Computed values

r²SCAN+SOC gives BiSnAu₂(112̄0) [P6̄m2, #187] (4.5 Å thick layer) a D(E) averaged from about 0.2 eV below to about 0.2 eV above E_F of 0.355 states/eV per atom.

DFT-r2SCAN predicts that AlHg₂ZnSr₂ [P6̄m2, #187] has an E_form of -0.42 eV/atom.

GAM predicts that cadmium hexafluorozirconate(001) [Fm3̄m, #225] (16.9 Å thick layer) has a CBM depth below vacuum of 4.01 eV.

optB88-vdW gives LuY₆LaSi₈ [Cm, #8] (remark: doubtful: it includes the strain energy of another functional's geometry) an E_form of -0.79 eV/atom.